| Compound | Space group | System | Method | Remark | Substitution energy E_sub [eV] |
|---|---|---|---|---|---|
| NaInGe (sodium indium germanide) | F-43m, No. 216 | Na-site Mg (Mg_Na), site fraction 1/8 | r²SCAN-L | doubtful: it includes the strain energy of another functional's geometry | 0.52 |